Within DFT (LDA), trigonal AuAg2Li3At6 [P31m] (remark: doubtful: it includes the strain energy of another functional's geometry) is found to have a mixing enthalpy with respect to P3m1 LiAgAt2 and P3m1 LiAuAt2 of 2.251 meV/atom.